GaAl₇N₈ (space group Cm), K atom occupying a Ga lattice site, chemically ordered alloy | HSE06 | shortest K–N bond length, q = +2 2.33 Å | off-center displacement of K (charge state +2) 0.02 Å | shortest K–N bond length, q = +1 2.31 Å | off-center displacement of K (charge state +1) 0.10 Å | shortest K–N bond length, q = 0 2.30 Å | off-center displacement of K (charge state 0) 0.17 Å